Computed values

Crystal  Symmetry  Case  Method  Remark  Atomic spin population (Voronoi partitioning) [electrons]
monoclinic HfO₂  P2₁/c  interstitial Mo (Moᵢ), charge -3, spin 1/2, about C1 symmetry, nucleus: Hf with 7 O at 2.10 to 2.28 Å and 1 Mo at 2.55 Å, 2.55 Å from the atom with the most spin  PBEsol on HSE06 geometries  this charge is never the stable one  0.150